Computed values

When Mg/Sb co-substituted rutile TiO2 (4 Mg and 8 Sb per 12 f.u., each replacing one Ti) (minimum-energy arrangement found, unstressed, SG P42/mnm, parent rutile axes a ≤ b, single domain, T = 0 K, fixed strain) is calculated with LDA (remark: the same calculation in r2SCAN+rVV10 missed its lab check; undoped rutile TiO2 comes out much too soft), the permittivity between fields of ±1 MV/cm (along b) is 11.5, the polarization induced by 1 MV/cm (along b) is 0.93 μC/cm² and the energy density stored at 1 MV/cm (along b) is 0.47 J/cm³.
When perovskite-type SrZrO3 in which hafnium replaces 6 of the zirconium atoms in 8 formula units (single stress-free SQS, space group P21/m, pseudocubic axes a ≤ b ≤ c, single-domain response at 0 K and constant strain) is calculated with LDA (remark: not checked against measurements), the permittivity between fields of ±1 MV/cm (along a) is 30.7, the polarization induced by 1 MV/cm (along a) is 2.63 μC/cm² and the energy density stored at 1 MV/cm (along a) is 1.32 J/cm³.
We ran r2SCAN+rVV10 with PBEsol's Born charges and ε∞ on a rutile TiO2 supercell of 16 formula units with 3 Ti replaced by B and another 1 B added interstitially (stress-free P1 phase, most stable arrangement tested, ideal rutile frame with a ≤ b, single-domain state at fixed strain and 0 K) (remark: this method missed its lab check; the rutile cell can't hold a distortion that may lower it; the cell is polar, so this may be a frozen ferroelectric's response; undoped rutile TiO2 comes out much too soft) and found that its permittivity between fields of ±1 MV/cm (along b) is 65.3, its polarization induced by 1 MV/cm (along b, in the stiffer sense) is 5.60 μC/cm², its energy density stored at 1 MV/cm (along b, in the stiffer sense) is 2.69 J/cm³, its polarization induced by 1 MV/cm (along b, in the softer sense) is 5.79 μC/cm² and its energy density stored at 1 MV/cm (along b, in the softer sense) is 2.77 J/cm³.
We ran r2SCAN+rVV10 with PBEsol's Born charges and ε∞ on perovskite SrZrO3 with 2 Ta for Zr and 1 Sr vacancy in 8 formula units (lowest arrangement found, stress-free, space group P1, pseudocubic axes a ≤ b ≤ c, single domain at 0 K and fixed strain) (remark: not checked against measurements; the cell is polar, so this may be a frozen ferroelectric's response) and found that its permittivity between fields of ±1 MV/cm (along b) is 42.4, its polarization induced by 1 MV/cm (along b, in the stiffer sense) is 3.64 μC/cm², its energy density stored at 1 MV/cm (along b, in the stiffer sense) is 1.81 J/cm³, its polarization induced by 1 MV/cm (along b, in the softer sense) is 3.69 μC/cm² and its energy density stored at 1 MV/cm (along b, in the softer sense) is 1.85 J/cm³.
When rocksalt SrO with 1 Sr replaced by Be in a supercell of 16 formula units (single-domain R3m phase at 0 K, strain fixed at the stress-free geometry, pseudocubic a ≤ b ≤ c) is calculated with r2SCAN+rVV10 with PBEsol's Born charges and ε∞ (remark: not checked against measurements), the permittivity between fields of ±1 MV/cm (along c) is 15.5, the polarization induced by 1 MV/cm (along c) is 1.28 μC/cm² and the energy density stored at 1 MV/cm (along c) is 0.64 J/cm³.
When rock-salt SrO with 4 Be for Sr in 16 formula units (one quasi-random cell, stress-free, space group P1, pseudocubic axes a ≤ b ≤ c, single domain at 0 K and fixed strain) is calculated with r2SCAN+rVV10 with PBEsol's Born charges and ε∞ (remark: not checked against measurements), the permittivity between fields of ±1 MV/cm (along b) is 12.5, the polarization induced by 1 MV/cm (along b) is 1.02 μC/cm² and the energy density stored at 1 MV/cm (along b) is 0.51 J/cm³.
When perovskite SrZrO3 with 1 Zr vacancy and 2 O vacancies in 8 formula units (lowest arrangement found, stress-free, space group P1, pseudocubic axes a ≤ b ≤ c, single domain at 0 K and fixed strain) is calculated with PBEsol (remark: not checked against measurements; the perovskite cell is partly reconstructed), the permittivity between fields of ±1 MV/cm (along c) is 25.3, the polarization induced by 1 MV/cm (along c, in the stiffer sense) is 2.15 μC/cm², the energy density stored at 1 MV/cm (along c, in the stiffer sense) is 1.07 J/cm³, the polarization induced by 1 MV/cm (along c, in the softer sense) is 2.16 μC/cm² and the energy density stored at 1 MV/cm (along c, in the softer sense) is 1.08 J/cm³.
When Ruddlesden-Popper Sr4Ti3O10 with 1 K for Sr and 1 Ta for Ti in 2 formula units (lowest arrangement found, stress-free, space group C2, the ideal Ruddlesden-Popper cell's axes a ≤ b, single domain at 0 K and fixed strain) is calculated with r2SCAN+rVV10 with PBEsol's Born charges and ε∞ (remark: this method missed its lab check), the permittivity between fields of ±1 MV/cm (along b) is 93.3, the polarization induced by 1 MV/cm (along b) is 8.17 μC/cm² and the energy density stored at 1 MV/cm (along b) is 3.89 J/cm³.
When an anatase-type TiO2–ZrO2 superlattice with (100) stacking (2 and 2 cation planes in turn, stress-free, space group Pc, the ideal anatase cell's axes, single domain at 0 K and fixed strain) is calculated with LDA (remark: the same calculation in r2SCAN+rVV10 missed its lab check; its symmetry isn't settled), the permittivity between fields of ±1 MV/cm (normal to the layers) is 25.8, the polarization induced by 1 MV/cm (normal to the layers) is 2.19 μC/cm² and the energy density stored at 1 MV/cm (normal to the layers) is 1.09 J/cm³.
We ran PBEsol on perovskite CaTiO3 with 1 Ga for Ti and 1 Ta for Ti in 8 formula units (lowest arrangement found, stress-free, space group P1, pseudocubic axes a ≤ b ≤ c, single domain at 0 K and fixed strain) (remark: the same calculation in r2SCAN+rVV10 missed its lab check; seems to include a switch that may be irreversible; the cell is polar, so this may be a frozen ferroelectric's response; r2SCAN+rVV10 overestimates undoped CaTiO3's permittivity) and found that its permittivity between fields of ±1 MV/cm (along b) is 162, its polarization induced by 1 MV/cm (along b, in the stiffer sense) is 11.24 μC/cm², its energy density stored at 1 MV/cm (along b, in the stiffer sense) is 4.02 J/cm³, its polarization induced by 1 MV/cm (along b, in the softer sense) is 17.18 μC/cm² and its energy density stored at 1 MV/cm (along b, in the softer sense) is 3.18 J/cm³.
When rutile TiO2 with 4 interstitial H and 1 Ti vacancy in 16 formula units (stress-free P1 phase, most stable arrangement tested, ideal rutile frame with a ≤ b, single-domain state at fixed strain and 0 K) is calculated with r2SCAN+rVV10 with PBEsol's Born charges and ε∞ (remark: this method missed its lab check; the rutile cell can't hold a distortion that may lower it; the cell is polar, so this may be a frozen ferroelectric's response; undoped rutile TiO2 comes out much too soft), the permittivity between fields of ±1 MV/cm (along c) is 199, the polarization induced by 1 MV/cm (along c, in the stiffer sense) is 17.47 μC/cm², the energy density stored at 1 MV/cm (along c, in the stiffer sense) is 7.78 J/cm³, the polarization induced by 1 MV/cm (along c, in the softer sense) is 17.59 μC/cm² and the energy density stored at 1 MV/cm (along c, in the softer sense) is 7.78 J/cm³.
When perovskite-type SrHfO3 in which cadmium replaces 1 of the strontium atoms in 8 formula units (single-domain P-4m2 phase at 0 K, strain fixed at the stress-free geometry, pseudocubic a ≤ b ≤ c) is calculated with LDA (remark: not checked against measurements), the permittivity between fields of ±1 MV/cm (along c) is 51.3, the polarization induced by 1 MV/cm (along c) is 4.46 μC/cm² and the energy density stored at 1 MV/cm (along c) is 2.15 J/cm³.
When rutile-type TiO2 with 2 substitutional La on the Ti sublattice and 2 interstitial Li per 8-formula-unit cell (stress-free P1 phase, most stable arrangement tested, ideal rutile frame with a ≤ b, single-domain state at fixed strain and 0 K) is calculated with PBEsol (remark: the same calculation in r2SCAN+rVV10 missed its lab check; the rutile cell is partly reconstructed; undoped rutile TiO2 comes out much too soft), the permittivity between fields of ±1 MV/cm (along a) is 23.0, the polarization induced by 1 MV/cm (along a, in the stiffer sense) is 1.95 μC/cm², the energy density stored at 1 MV/cm (along a, in the stiffer sense) is 0.97 J/cm³, the polarization induced by 1 MV/cm (along a, in the softer sense) is 1.95 μC/cm² and the energy density stored at 1 MV/cm (along a, in the softer sense) is 0.98 J/cm³.
When perovskite-type SrTiO3 in which barium replaces 4 of the strontium atoms in 8 formula units (one quasi-random cell, (110) film at -2% biaxial strain, space group Ama2, pseudocubic axes a ≤ b, single domain at 0 K and fixed strain) is calculated with LDA (remark: the same calculation in r2SCAN+rVV10 missed its lab check; for one orientation of the dopants; seems to include a switch that may be irreversible; the cell is polar, so this may be a frozen ferroelectric's response; omits the quantum motion that keeps real SrTiO3 non-polar), the permittivity between fields of ±1 MV/cm (normal to the film) is 320, the polarization induced by 1 MV/cm (normal to the film, in the stiffer sense) is 7.88 μC/cm² and the energy density stored at 1 MV/cm (normal to the film, in the stiffer sense) is 3.46 J/cm³.
We ran LDA on La/V co-substituted anatase TiO2 with 1 La and 1 V on the Ti sublattice per 16 f.u. (most stable ordering identified (P1), optimized at zero stress, undistorted anatase axes labeled so that a ≤ b, single-domain state at 0 K and fixed strain) (remark: the same calculation in r2SCAN+rVV10 missed its lab check; the cell is polar, so this may be a frozen ferroelectric's response) and found that its permittivity between fields of ±1 MV/cm (along a) is 90.8, its polarization induced by 1 MV/cm (along a, in the stiffer sense) is 6.52 μC/cm², its energy density stored at 1 MV/cm (along a, in the stiffer sense) is 2.78 J/cm³, its polarization induced by 1 MV/cm (along a, in the softer sense) is 9.39 μC/cm² and its energy density stored at 1 MV/cm (along a, in the softer sense) is 2.93 J/cm³.
When BaTiO3 (perovskite, 8 f.u.) with Nd-for-Ba substitution (×2) and Ba vacancy (×1) (lowest-energy arrangement found, stress-free, space group P4mm, pseudocubic axes with a ≤ b ≤ c, single domain at 0 K, clamped strain) is calculated with PBEsol (remark: the same calculation in r2SCAN+rVV10 missed its lab check; the cell is polar, so this may be a frozen ferroelectric's response), the permittivity between fields of ±1 MV/cm (along b) is 183, the polarization induced by 1 MV/cm (along b) is 16.11 μC/cm² and the energy density stored at 1 MV/cm (along b) is 6.03 J/cm³.